DFT results

According to r2SCAN+rVV10, monoclinic NbAs2 (20-1) deposited on cubic TmMg (100) has a work of separation of 3.21 J/m², a shortest distance across of 2.58 Å and a contact potential of 2.11 eV.